Computed values

[ωB97M-V//ωB97X-D3(BJ)] formation of the Sn(SiH3)3⁻ product ion from gas-phase Sn(SiH3)4⁻ by SiH3 loss (remark: not checked against measurements): reaction energy for dissociation at 0 K = 0.69 eV